Calculated properties

## CuMoO4-III in P-1, (101) surface
r2SCAN+U results
surface energy: 0.57 J/m²

## AuIn3O6 (110) in P-1
DFT (r2SCAN) results
surface energy: 0.78 J/m²

## YCu4Al (100) in Cmmm
DFT (r2SCAN) results
surface energy: 1.64 J/m²

## Fe4Co in I4/m, (120) surface
DFT (r2SCAN) results
surface energy: 2.72 J/m²